Calculated properties

Formula & System & Method & Remark & Encounter complex energy relative to the infinitely separated molecule and glass [eV] \\
\hline
a-Si:H with 10 at.% H (H$_{12}$Si$_{108}$ model) & reaction Si-Si + H2S → Si-SH + H-Si of one molecule with one Si-Si bond, at one 2.36 Å bond picked as typical, with the attacked Si bonded to 4 Si, and the leaving Si to 4 Si at angles of 88°, 102° and 111° to the bond & r2SCAN on r2SCAN+rVV10 geometries & not checked against measurements; a learned potential made the glass; other bonds change too; some cells of the glass have a lower form & 2.69 \\
GeSe glass & reaction Ge-Se + CH3OH → Ge-OCH3 + H-Se of one molecule with one Ge-Se bond, at one 2.36 Å bond picked for a low transition state, with the attacked Ge bonded to 4 Se, and the leaving Se to 2 Ge at an angle of 97° to the bond & r2SCAN on r2SCAN+rVV10 geometries & not checked against measurements; a learned potential made the glass & -0.39 \\
phosphosilicate glass (P/Si molar ratio 0.125, simulated as Si$_{32}$P$_4$O$_{74}$) & reaction P-O + CH3OH → P-OCH3 + H-O of one molecule with one P-O bond, at one 1.58 Å bond picked for a low transition state, with the attacked P bonded to 4 O, and the leaving O to 1 P and 1 Si at an angle of 137° to the bond & r2SCAN on r2SCAN+rVV10 geometries & not checked against measurements; the glass is a bond-switching model & -0.27 \\
hydrogenated amorphous silicon carbide (SiC:H) with 42% H (modelled as Si40C44H60) & reaction Si-C + HCl → Si-Cl + H-C of one molecule with one Si-C bond, at one 1.88 Å bond picked for a low transition state, with the attacked Si bonded to 3 C and 1 Si, and the leaving C to 2 H and 2 Si at angles of 111°, 111° and 112° to the bond & PBE0-D3(BJ) on r2SCAN+rVV10 geometries & not checked against measurements; the glass is a bond-switching model & -0.35 \\